First-principles data

1. HP2-silicon(IV) sulfide [P2_1/c, monoclinic], aluminum replacing silicon, 4e Wyckoff site, (x, y, z) = (0.37, 0.13, 0.0): HSE06 (remark: further charges may be stable) acceptor ionization energy (0/1−) 0.65 eV, (0/1−) defect level below the bottom of the conduction band 3.21 eV
2. K2AlF5·H2O [Cmcm], F on O's site: HSE06 (1+/1−) defect level above the top of the valence band 4.99 eV, (1+/1−) defect level below the bottom of the conduction band 3.37 eV
3. cubic zinc monoselenide, complex formed by aluminum replacing zinc and interstitial hydrogen: r2SCAN (2+/0) defect level above the top of the valence band 0.57 eV
4. In2O5P [P-1, triclinic], fluorine replacing oxygen, 2i Wyckoff site with reduced coordinates (0.26, 0.99, 0.04): HSE06 (1+/0) defect level above the top of the valence band 3.29 eV, donor ionization energy (1+/0) 0.06 eV
5. monoclinic zirconium(IV) oxide, complex formed by gallium replacing zirconium and strontium replacing zirconium: PBE0 (remark: the host may rearrange around Ga_Zr–Sr_Zr(0); the host may rearrange around Ga_Zr–Sr_Zr(-1)) acceptor ionization energy (0/1−) 1.00 eV
6. InAsF6 [R-3], F vacancy: HSE06 (remark: further charges may be stable) (1+/0) defect level above the top of the valence band 1.28 eV, donor ionization energy (1+/0) 3.50 eV, acceptor ionization energy (0/1−) 1.83 eV, (0/1−) defect level below the bottom of the conduction band 2.95 eV
7. polar orthorhombic hafnium(IV) oxide [Pca2_1, orthorhombic], complex formed by yttrium replacing hafnium and yttrium replacing hafnium: PBE0 (remark: the host may rearrange around Y_Hf–Y_Hf(+2); the host may rearrange around Y_Hf–Y_Hf(+1)) (2+/1+) defect level above the top of the valence band 0.82 eV
8. AgInMg2Te4 [I-42m, tetragonal], silver-on-magnesium antisite: HSE06 (remark: further charges may be stable) acceptor ionization energy (0/1−) 0.41 eV, (0/1−) defect level below the bottom of the conduction band 1.65 eV
9. Sr2ZnP2 [Ibam], Zn on P's site: DD-RSH-CAM (remark: further charges may be stable) acceptor ionization energy (0/1−) 1.41 eV, (0/1−) defect level below the bottom of the conduction band 0.21 eV
10. wurtzite GaN [P63mc], Ta on Ga's site: r²SCAN with HSE06 band edges (remark: further charges may be stable) (2+/1+) defect level above the top of the valence band 2.78 eV, (2+/1+) defect level below the bottom of the conduction band 0.42 eV
11. anti-CdCl2-type dicesium oxide, nitrogen replacing oxygen: HSE06 (2+/0) defect level above the top of the valence band 1.40 eV, (2+/0) defect level below the bottom of the conduction band 0.86 eV
12. BaSO4 [Pnma], interstitial H: r²SCAN with HSE06 band edges (1+/1−) defect level above the top of the valence band 4.21 eV, (1+/1−) defect level below the bottom of the conduction band 3.91 eV